Simulation summary

Task: estimate the GGA-PBEsol result for the band of the Hf-O stretch of O bonded to Hf and two Zn (mixed with the symmetric Zn-O stretch of O bonded to Hf and two Zn; one mode per cell) at the reacting site before the step O-HfCl3* + H2O → O-HfCl2(OH)* + HCl (earlier: HfCl4 binds at O-H and loses Cl as HCl) on a-InGaZnO4 (6.9 OH/nm²) (1.2 nm² surface cell) (remark: one small patch, and a learned potential made the glass; other bonds also changed, which the equation doesn't show).
Answer: average length of the stretching bonds 1.934 Å

Q: What does r²SCAN+rVV10 give for the band of the symmetric C-H stretch of CH2 bonded to C and Si (one mode per cell) at the reacting site after the step O-H* + Si(nPr)Cl3 → O-Si(nPr)Cl2* + HCl on hydroxylated m-HfO2(-111) with 2.3 terminal and 2.3 bridging OH groups per nm² (1.3 nm² surface cell) (remark: the product may have lower forms)?
A: The average length of the stretching bonds is 1.097 Å and the k∥ (Cartesian, interatomic, along the bond) is 29.0 eV/Å².

Task: estimate the r²SCAN+rVV10 result for the band of the symmetric Mo-F stretch of F bonded to Mo (one mode per cell) at the reacting site after the step MoF6 → MoF5* + F* on adsorbate-free Ir(111) (1.0 nm² surface cell) (remark: the product may have lower forms).
Answer: average length of the stretching bonds 1.839 Å and k∥ (Cartesian, interatomic, along the bond) 25.4 eV/Å²

Task: estimate the rev-vdW-DF2 result for the band of the Si-O stretch of OH bonded to Si (mixed with the symmetric N-C stretch of CH3 bonded to N; the higher in wavenumber of 2 such; one mode per cell) at the reacting site before the step O-Mo(NMe2)3* → O-MoH(NMe2)2* + MeN=CH2 (earlier: Mo(NMe2)4 binds at O-H and loses NMe2 as HNMe2) on hydroxylated α-cristobalite SiO2(101) (single silanols, 4.9 OH/nm²) (1.6 nm² surface cell).
Answer: average length of the stretching bonds 1.629 Å

Q: What does r²SCAN+rVV10 give for the band of the symmetric W-F stretch of F bonded to Ru and W (one mode per cell) at the reacting site before the step WF5* → WF4* + F* (earlier: WF6 dissociates at its bond to F) on adsorbate-free Ru(0001) (1.0 nm² surface cell)?
A: The average length of the stretching bonds is 1.971 Å and the k∥ (Cartesian, interatomic, along the bond) is 12.7 eV/Å².

Task: estimate the r²SCAN+rVV10 result for the band of the Si-H stretch of SiH bonded to Ge and two Si (one mode per cell) at the reacting site after the step PH3(g) → PH2* + H* (at two bonded surface atoms (bare Ge and bare Ge)) on H-terminated Si(110) (apart from the reaction site) (1.3 nm² surface cell) (remark: the product may have lower forms).
Answer: average length of the stretching bonds 1.495 Å and k∥ (Cartesian, interatomic, along the bond) 15.8 eV/Å²

Q: What does rev-vdW-DF2 give for the band of the C-H stretch of CH3 bonded to three Mo (one mode per cell) at the reacting site before the step Me* → CH2* + H* (earlier: Me is adsorbed alone) on adsorbate-free Mo(110) (1.1 nm² surface cell)?
A: The average length of the stretching bonds is 1.120 Å.

Task: estimate the r²SCAN+rVV10 result for the band of the antisymmetric N-H stretch of hydrogen-bonded NH2 bonded to Si (one mode per cell) at the reacting site after the step N-H* + RuCp2 → N-Ru(C5H5)* + CpH on β-Si3N4(0001) with 6.0 NH2/nm² and 6.0 NH/nm² (1.5 nm² surface cell) (remark: the product may have lower forms).
Answer: average length of the stretching bonds 1.012 Å, k∥ (Cartesian, interatomic, along the bond) 41.3 eV/Å² and H···C/N H-bond length 2.19 Å

Task: estimate the rev-vdW-DF2 result for the band of the antisymmetric P-H stretch of PH2 bonded to Si (one mode per cell) at the reacting site after the step PH3(g) → PH2* + H* (at the two atoms of one dimer (bare Si and bare Si)) on clean Si0.75Ge0.25(001)-(2×1) surface (2.4 nm² surface cell) (remark: the product may have lower forms).
Answer: average length of the stretching bonds 1.437 Å

Q: What does GGA-PBEsol give for the band of the symmetric Si-C stretch of CH3 bonded to Si (mixed with the antisymmetric Al-N stretch of N bonded to three Al and Si; the lower in wavenumber of 2 such; one mode per cell) at the reacting site after the step SiMe3(NMe2) → SiMe3* + NMe2* on clean AlN(10-10) (0.9 nm² surface cell) (remark: the product may have lower forms)?
A: The average length of the stretching bonds is 1.870 Å.

Task: estimate the GGA-PBEsol result for the band of the N-C stretch of CH3 bonded to N (mixed with the C-C stretch of CH3 bonded to C; 3 modes per cell) at the reacting site after the step Si-H* + Hf(NEtMe)4 → Si-Hf(NEtMe)3* + HNEtMe on dimerized 2×1 (100) surface of Si0.5Ge0.5 with one hydrogen atom chemisorbed on each dimer atom (1.2 nm² surface cell) (remark: one random arrangement of the alloy; the product may have lower forms).
Answer: average length of the stretching bonds 1.449 Å

Task: estimate the GGA-PBEsol result for the band of the antisymmetric C-H stretch of CH3 bonded to Si (the higher in wavenumber of 2 such; one mode per cell) at the reacting site after the step SiMe3(NMe2) → SiMe3* + NMe2* on clean h-La2O3(0001) surface (1.2 nm² surface cell) (remark: the product may have lower forms).
Answer: average length of the stretching bonds 1.103 Å

Q: What does GGA-PBEsol give for the band of the C-O stretch of CO bonded to Ni and Rh (2 modes per cell) at the reacting site after the step Ni(CO)4 → Ni(CO)3* + CO* on adsorbate-free Rh(111) (1.0 nm² surface cell) (remark: the product may have lower forms)?
A: The average length of the stretching bonds is 1.174 Å.

Task: estimate the r²SCAN+rVV10 result for the band of the antisymmetric C-H stretch of CH3 bonded to N (the higher in wavenumber of 2 such; 6 modes per cell) at the reacting site after the step Hf(NEtMe)4 → Hf(NEtMe)3* + NEtMe* on bare buckled-dimer Ge(100)-p(2×2) surface (1.3 nm² surface cell) (remark: the product may have lower forms).
Answer: average length of the stretching bonds 1.094 Å and k∥ (Cartesian, interatomic, along the bond) 29.3 eV/Å²

Q: What does r²SCAN+rVV10 give for the band of the antisymmetric C-H stretch of CH3 bonded to Si (6 modes per cell) at the reacting site after the step O-H* + SiMe3(NMe2) → O-SiMe3* + HNMe2 on (110) face of GaAs whose topmost Ga atoms each carry one OH and whose topmost As atoms each carry one H (1.4 nm² surface cell) (remark: the product may have lower forms)?
A: The average length of the stretching bonds is 1.095 Å and the k∥ (Cartesian, interatomic, along the bond) is 29.9 eV/Å².

Task: estimate the GGA-PBEsol result for the band of the O-H stretch of hydrogen-bonded OH bonded to Si (11 modes per cell) at the reacting site before the step O-H* + HfCl4 → O-HfCl3* + HCl on 4H-SiC(0001), with one OH on each top Si atom (1.0 nm² cell) (remark: an idealized termination).
Answer: average length of the stretching bonds 0.986 Å